DFT results

Zr6PdSe2 (P-62m), (10-10) surface, 19.3 Å film by r²SCAN → nearest-neighbor distance averaged over all atoms 2.770 Å, slab thickness d between the centres of the outermost atoms 17.84 Å, shortest interatomic contact 2.621 Å
Zr3S5Te (P31m, #157), sheet, 1 layer by DFT-LDA → ionisation energy 6.10 eV
Ge2Sb4S3Te5 (Cm), neutral S-on-Sb antisite (next to 3 S and 3 Te), 42-atom cell, from the pure elements by PET-MAD-S 1.6 (machine-learned potential) (remark: doubtful: it includes the strain energy of another functional's geometry) → defect formation energy 1.16 eV
Zr6PdIn (Pm-3, #200) by PBEsol+DMFT → largest paramagnetic-state d-shell local moment at long times 0.023 Bohr magnetons, maximum short-time (τ = 0) d-shell moment 0.830 Bohr magnetons
Zr2NiZn3 (P63/mmc, #194), tungsten at the zirconium position, 1 in 12 by r2SCAN+SOC → electronic density of states near the Fermi level (within about 0.4 eV) 0.798 states/eV per atom
Zn2Al7 (P-31m) by MACE-MPA-0 (machine-learned potential) → bulk modulus 76 GPa
Ti2PdGe2 (P4/mbm) by BEEF-vdW → enthalpy of formation -0.55 eV per atom
Ta5Ru6Cu (Immm), (001) surface, 13.1 Å film by rev-vdW-DF2 (remark: doubtful) → electronic density of states near the Fermi level (within about 0.2 eV) 0.656 states/eV per atom
SrPt4Ge2 (P42/mnm, #136), neutral vacancy on the strontium sublattice, 28-atom cell by GGA-PBEsol → electronic density of states near the Fermi level (within about 0.4 eV) 0.387 states/eV per atom
Cs2CaZn2Se3S (Cm, #8) by HSE → volume per atom 29.5 Å³/atom
Mg4Ce2PtCu (Pm, #6) by mBEEF → maximum site-projected spin moment 1.027 Bohr magnetons
Ag5Al3 (I4mm, #107), lithium at the silver position (site 2 of 4), 20% Li by DFT-LDA → electronic density of states near the Fermi level (within about 0.4 eV) 0.261 states/eV per atom